Simulation summary

formula  symmetry  theory  result
Cr2SnTe5  P21/m  r2SCAN+rVV10  largest atomic moment 3.28 μB; magnetisation 0.00 T; size of the spin polarisation at Fermi level 0.00 %; lead of parallel spins over the best other order -4 meV per magnetic atom
HfTiMn3Al  R3m, #160  r2SCAN  largest atomic moment 3.00 μB; magnetisation 0.19 T; size of the spin polarisation at Fermi level 10 %
Ba3Re2O9  C2  HSE06  largest atomic moment 0.36 μB; magnetisation 0.12 T; lead of parallel spins over the best other order 40 meV per magnetic atom
iron(III) titanate (Fe2TiO5)  C2/m, #12  r2SCAN+U  largest atomic moment 3.92 μB; magnetisation 0.00 T; lead of parallel spins over the best other order -218 meV per magnetic atom